Task: estimate the GGA-PBEsol result for the Se_{S} defect (site 4 of 4) in trigonal InNb₆S₈ (space group P3, No. 143) (Se doping level: 12.5%).
Answer: cell parameter a 9.596 Å, c 3.348 Å, average distance from the dopant site to its 4 nearest neighbors 2.617 Å and relative change in mean atomic volume 1.180 %